First-principles data

HfGe2N4 (R3m, no. 160) | DFT (PBEsol) | unit-cell parameter a 6.007 angstrom | c-axis length 15.00 angstrom | crystal density 8.070 g/cm^3 | mean nearest-neighbor separation 1.975 angstrom | average distance d_avg from Ge to the 3 nearest atoms 1.965 angstrom
BN (P-6m2), sheet, 5 layers | PW91 | CBM effective mass 0.54 m_0